Computed values

Compound; Symmetry; Method; Calculated band gap [eV]; experiment
trigonal Hf1 S2; P-3m1; DD-RSH-CAM with spin-orbit coupling; 2.32; band gap = 1.9 eV